C18H18Eu2N2O22 (P-1)
functional: r2SCAN+rVV10
shear modulus: 14.4 GPa
Young's modulus: 36.6 GPa
Poisson ratio: 0.27
density: 2.52 g/cm³
hydrostatic bulk modulus: 20.6 GPa
universal anisotropy index: 5.3

NaBaPuCl6 (P-31c)
functional: r2SCAN+rVV10
energy above hull: 73 meV/atom
cohesive energy: 4.19 eV/atom
density: 3.63 g/cm³
formation energy with spin-orbit coupling: -2.520 eV/atom

Cu3F8 (P21/c)
functional: r²SCAN
bulk over shear modulus: 2.11
longitudinal sound speed: 3.97 km/s
transverse sound speed: 2.14 km/s
mean sound speed: 2.39 km/s
Debye temperature: 313 K
minimum lattice thermal conductivity: 0.89 W/(m K)

La6Sb2Te3Se (C2/m)
functional: r2SCAN+rVV10
field gradient Vzz (Sb): 1.26 ×10²¹ V/m²
field gradient's asymmetry (Sb): 0.64
quadrupole coupling size (Sb): 16.5 MHz
highest NQR line (Sb): 4.63 MHz
field gradient Vzz (Se): -1.84 ×10²¹ V/m²
field gradient's asymmetry (Se): 0.01

MnSiPO (Pmc21)
functional: r²SCAN
mean electron mass: 1.20 m_e

K2PbNpCl8 (P2/m)
functional: HSE
calculated least direct gap: 2.10 eV

HfZrNi (Fddd)
functional: r²SCAN
states at the Fermi level: 1.00 per eV per atom

TaNi2Cu (Pmmn)
functional: r²SCAN
plasma frequency: 3.89 eV
rms Fermi velocity: 3.66 ×10⁵ m/s
resistivity times mean free path: 13.0 ×10⁻¹⁶ Ω m²
lowest plasma frequency: 3.41 eV
highest plasma frequency: 4.41 eV
resistivity times mean free path along best axis: 10.3 ×10⁻¹⁶ Ω m²

NiCr2S4 (Fd-3m)
functional: r²SCAN
plasma frequency: 2.08 eV
rms Fermi velocity: 2.09 ×10⁵ m/s
resistivity times mean free path: 26.8 ×10⁻¹⁶ Ω m²
spin polarisation of current: 96 %

Zr4V3Mn5 (Amm2)
functional: r²SCAN
volume: 16.5 Å³/atom

Rb2KIrH6 (Fm-3m)
functional: r²SCAN
field gradient Vzz (Rb): 0.00 ×10²¹ V/m²
field gradient Vzz (K): 0.00 ×10²¹ V/m²
field gradient Vzz (Ir): 0.00 ×10²¹ V/m²
field gradient Vzz (H): 1.34 ×10²¹ V/m²
field gradient's asymmetry (H): 0.00
quadrupole coupling size (H): 0.093 MHz

Pr2BiN (P4/nmm)
functional: r2SCAN+rVV10
colour CIELAB (L*): 68
colour CIELAB (a*): -1
colour CIELAB (b*): 0.00
colour CIELAB (C*): 1

FeV5(PO4)6 (P1)
functional: r2SCAN+U
site moments (Fe): 3.97 μB

Li4CrTi3S8 (Cm)
functional: r²SCAN
mean electron mass: 1.20 m_e

LaRhZnIn3 (Pmma)
functional: r²SCAN
electrons per atom (filled shells, La 5d): 2.2
band centre from the Fermi level (filled shells, La 5d): -2.15 eV
electrons per atom (filled shells, La 4f): 0.2
band centre from the Fermi level (filled shells, La 4f): -1.23 eV
electrons per atom (filled shells, Rh 4d): 8.5
band centre from the Fermi level (filled shells, Rh 4d): -2.32 eV

Li2CrHfS4 (P2/m)
functional: r²SCAN
calculated band gap: 0.00 eV